DFT results

* Sc-Zr-Zn compound ScZrZn2 (Cmcm), (010) slab, thickness t = 4.7 Å: DFT-PBEsol work function 3.55 eV
* Mg2SeTe (R-3m), (11-20) slab, thickness t = 8.0 Å: DFT (LDA) electron affinity 3.93 eV
* Zr3PbO8 (I-42m), neutral Zr vacancy (8-fold site), 24-atom cell: DFT-HSE06 calculated widest gap near the Fermi level 1.954 eV, calculated gap between filled and empty levels 1.954 eV, net spin moment of the cell 4 μB, largest spin moment on one atom 0.834 μB
* Hf-Rh-Cu compound Hf3RhCu2, slab cut parallel to the (110) plane, approximately 9 Å thick, {110} in cubic notation: vdW-DF3-opt1 density of states within about 0.2 eV of the Fermi level 0.898 states/eV per atom
* beryllium lanthanum aluminum sulfide (BeLa3AlS7) (P63), Bi at the S position (site 1 of 3), substitution level 1/28: DFT-r2SCAN lattice constant a 10.25 Å, lattice constant c 6.060 Å, mean distance from the doped site to its nearest neighbour 2.389 Å, change in volume per atom 2.169 %
* Ru-Ga-Al compound RuGa2Al6 (P31m), neutral N interstitial, cell size N_atoms = 27: DFT-PBEsol density of states within about 0.4 eV of the Fermi level 0.308 states/eV per atom
* vanadium boride (V3B2) (P4/mbm), (100) slab, thickness t = 8.5 Å: DFT-PBEsol calculated band gap 0.00 eV; vs experiment: bulk V3B2 (P4/mbm): band gap 0 eV (metallic, no gap)
* Li2CoGeS4 (Pc), Te at the S position (site 1 of 4), substitution level 1/16: r2SCAN+rVV10 calculated widest gap near the Fermi level 1.349 eV, calculated gap between filled and empty levels 1.349 eV
* zirconium palladium silicide (ZrPdSi) (P31m), Ga at the Si position (next to 6 Pd and 3 Zr), substitution level 1/9: DFT-r2SCAN density of states within about 0.4 eV of the Fermi level 0.464 states/eV per atom
* calcium zirconium lead oxide (Ca2ZrPbO6) (R3): PBEsol0 calculated widest gap near the Fermi level 4.842 eV, calculated gap between filled and empty levels 4.842 eV
* Y-Ag-Al compound Y4AgAl3 (P4/mmm), (110) slab, thickness t = 7.5 Å: DFT-r2SCAN density of states within about 0.2 eV of the Fermi level 0.936 states/eV per atom
* CdCoC2O6 (R-3), neutral Cd-on-Co antisite, relative to the pure elements, supercell of 40 atoms: DFT-r2SCAN formation energy -0.26 eV
* Ag3Cu (P4/nmm): DFT-r2SCAN calculated band gap 0.00 eV
* Al5PSb4 (I-4), (100) slab, thickness t = 19.0 Å: mTASK ionization energy 4.70 eV
* Sc3PTe (P21/m), (010) slab, thickness t = 7.8 Å: DFT-r2SCAN work function 3.42 eV
* sodium platinum sulfide (Na2PtS2) (Immm), (010) slab, thickness t = 9.9 Å: GAM surface energy 0.51 J/m2
* zirconium titanium nitride (ZrTi2N4) (Cmcm), Ga at the Ti position, substitution level 1/12: DFT-PBEsol substitution energy 4.80 eV
* Ti5Ge3 (P63/mcm): DFT-r2SCAN density of states within about 0.4 eV of the Fermi level 0.671 states/eV per atom
* Pd-Ni-Zn compound Pd2NiZn (P4/mmm), neutral Ni-site vacancy, cell size N_atoms = 32: PBEsol+DMFT largest lasting moment of a d shell in the paramagnet 0.881 μB, largest instantaneous moment of a d shell 1.039 μB
* iron indium nitride (Fe7InN2) (Fm-3m), C at the N position, substitution level 1/8: DFT-r2SCAN lattice constant a 7.701 Å, mean distance from the doped site to its 6 nearest neighbours 1.927 Å, change in volume per atom 0.383 %
* Sr2Cu2CoO2S2 (I4/mmm), (100) slab, thickness t = 3.8 Å: DFT-PBEsol mean distance to the nearest neighbour 2.166 Å, distance between the film's outermost nuclei 8.292 Å, shortest distance between two atoms 1.898 Å
* Hf2Ir2Co2ZnIn (P-4m2): TASK net magnetic moment 0.17 μB/atom
* hafnium zirconium molybdenum germanide (HfZr3Mo2Ge4) (Amm2): optB86b-vdW (remark: doubtful: it includes the strain energy of another functional's geometry) energy of mixing from Hf2MoGe2 and Zr2MoGe2 in the P4/mbm structure -0.141 meV/atom
* CaIn2Ir4Sn4, (001) film, about 14 Å thick (on the ordered crystal's own axes): DFT-PBEsol density of states within about 0.2 eV of the Fermi level 0.444 states/eV per atom
* Pb5Cd2Se2Te5 (Cm), P at the Te position (site 2 of 5), substitution level 1/15: DFT-r2SCAN (remark: doubtful: it includes the strain energy of another functional's geometry) substitution energy 1.52 eV
* zinc oxide (ZnO) (I4/m), (110) slab, thickness t = 5.8 Å: DFT-HSE06 mean distance to the nearest neighbour 1.907 Å, distance between the film's outermost nuclei 3.744 Å, shortest distance between two atoms 1.890 Å
* La-Ni-Sn compound La3Ni8Sn (Cm): DFT-r2SCAN lattice constant a 8.846 Å, lattice constant b 5.107 Å, lattice constant c 8.858 Å
* lanthanum uranium arsenide (La3UAs4) (Pm-3m): DFT-PBEsol bulk modulus 75 GPa
* Ba-Ca-Pb compound BaCaPb (P4/nmm), (101) slab, thickness t = 4.4 Å: HISS calculated smallest direct gap 0.548 eV
* copper arsenide (Cu4As) (I4/m), (110) slab, thickness t = 12.3 Å: DFT-PBEsol surface energy 1.56 J/m2
* Pt-Pd compound Pt3Pd13 (Amm2), neutral Pd-site vacancy (site 1 of 7), cell size N_atoms = 32: HSE12 density of states within about 0.4 eV of the Fermi level 0.963 states/eV per atom
* potassium sodium thallium chloride (KNaTl2Cl8) (I-4): PET-OMAD-S (machine-learned potential) formation energy -1.12 eV/atom